First-principles data

PW91 predicts that a 2D form of PbSnGeTe4 has a density of states within about 0.2 eV of the Fermi energy of 0.520 states/eV per atom.
DFT-r2SCAN gives Hf3Mo3Sn2 in R32, #155 (+2.4% biaxial strain in the (11-20) plane) a density of states within about 0.2 eV of the Fermi energy of 0.912 states/eV per atom, an E_strain of 12.80 meV per atom and an average in-plane stress (tensile positive) of 4.393 GPa.
DFT-PBE gives CoNiGe2 in Pmc2_1, #26 a density of states within about 0.2 eV of the Fermi energy of 0.363 states/eV per atom.
DFT-PBEsol predicts that Fe2ZrSi2 in I4/mmm, #139 (+2.4% biaxial strain in the (001) plane) has a density of states within about 0.2 eV of the Fermi energy of 0.623 states/eV per atom, an E_strain of 11.65 meV per atom and an average in-plane stress (tensile positive) of 6.126 GPa.
DFT-r2SCAN gives Ni3Sn2Bi2 in C2/m, #12 (+4.5% biaxial strain in the (001) plane, other dimensions held) a density of states within about 0.2 eV of the Fermi energy of 0.510 states/eV per atom, an E_strain of 44.95 meV per atom and an average in-plane stress (tensile positive) of 7.402 GPa.
WC predicts that Mn2PtNi5 in Pmmm, #47 (+1% uniaxial strain along [100]) has a density of states within about 0.2 eV of the Fermi energy of 1.118 states/eV per atom, a spin polarization around the Fermi energy of 16.15 % and a max. atomic spin moment m_s of 3.095 μB.
DFT-PBEsol gives Ga3AlN2As2 in P3m1, #156 a density of states within about 0.2 eV of the Fermi energy of 0.126 states/eV per atom.
DFT-PBE gives Zr6GaSn in P-6m2, #187 (-3% biaxial strain in the (0001) plane) (remark: doubtful: the average over energy may be far from the value at the Fermi level itself, and can even change the other way) a density of states within about 0.2 eV of the Fermi energy of 0.629 states/eV per atom.
DFT-PBE gives rutile MnO2 (at 5 GPa) (remark: doubtful) a density of states within about 0.2 eV of the Fermi energy of 0.094 states/eV per atom and a spin polarization around the Fermi energy of 63.32 %.
DFT-PBEsol predicts that Rh2AgCu3 in Pm has a density of states within about 0.2 eV of the Fermi energy of 0.833 states/eV per atom.
rSCAN predicts that SrAg2Ga in R-3m, #166 has a density of states within about 0.2 eV of the Fermi energy of 0.464 states/eV per atom and a mean magnitude of the group velocity on the Fermi surface of 7.255 10⁵ m/s.
DFT-PBE predicts that Zn6SnPbO2 in Fm-3m, #225 has a density of states within about 0.2 eV of the Fermi energy of 0.351 states/eV per atom.